We ran PBEsol on MgCdSn2O6 (No. 146) and found that its shear modulus (Hill average) is 61.07 GPa, its Young's modulus (Hill average) is 160.6 GPa, its elastic constant C11 is 276.9 GPa and its elastic constant C12 is 133.3 GPa.
We ran MEAM (force field) on SiC3 (No. 115) and found that its shear modulus (Hill average) is 224.4 GPa, its Young's modulus (Hill average) is 474.8 GPa, its Poisson's ratio (Hill average) is 0.058, its longitudinal speed of sound in a polycrystal is 11.19 km/s, its transverse speed of sound in a polycrystal is 7.665 km/s and its elastic Debye temperature is 1301 K.
We ran PET-MAD-S 1.6+D3(BJ) (machine-learned potential) on BaSrCa4F12 (No. 12) and found that its shear modulus (Hill average) is 33.31 GPa, its Young's modulus (Hill average) is 87.73 GPa, its highest zone-centre vibration of the computed cell is 369.1 cm⁻¹ and its energy of mixing from BaCa2F6 and SrCa2F6 in the Immm structure is 2.181 meV/atom.
When Cd4TeSe2S (No. 111) is calculated with Stillinger-Weber (force field), the shear modulus (Hill average) is 29.40 GPa, the Young's modulus (Hill average) is 74.26 GPa, the elastic constant C11 is 84.05 GPa, the elastic constant C12 is 36.56 GPa, the elastic constant C13 is 36.20 GPa and the elastic constant C33 is 83.90 GPa.
We ran PBEsol on CdMg2ZnO4 (No. 38) and found that its shear modulus (Hill average) is 27.77 GPa, its Young's modulus (Hill average) is 76.92 GPa, its highest zone-centre vibration of the computed cell is 590.0 cm⁻¹, its energy of mixing from CdZn3O4 and CdMg3O4 in the Amm2 structure is 0.192 meV/atom, its Poisson's ratio (Hill average) is 0.385 and its longitudinal speed of sound in a polycrystal is 5.764 km/s.
When Ta2WPtSi3Ge (No. 6) is calculated with PET-OMat-S (machine-learned potential), the shear modulus (Hill average) is 50.36 GPa, the Young's modulus (Hill average) is 138.8 GPa and the highest zone-centre vibration of the computed cell is 432.0 cm⁻¹.
When MnCo2Ni (No. 25) is calculated with SevenNet-0 (machine-learned potential), the shear modulus (Hill average) is 53.43 GPa, the Young's modulus (Hill average) is 141.8 GPa, the Poisson's ratio (Hill average) is 0.327, the longitudinal speed of sound in a polycrystal is 4.860 km/s, the transverse speed of sound in a polycrystal is 2.463 km/s and the elastic Debye temperature is 370.6 K.
We ran SevenNet-0 (machine-learned potential) on CuAu-ordered Ga2PAs (P-4m2) and found that its shear modulus (Hill average) is 29.72 GPa, its Young's modulus (Hill average) is 77.83 GPa, its elastic constant C11 is 108.1 GPa, its elastic constant C12 is 38.97 GPa, its elastic constant C13 is 53.30 GPa and its elastic constant C33 is 106.5 GPa.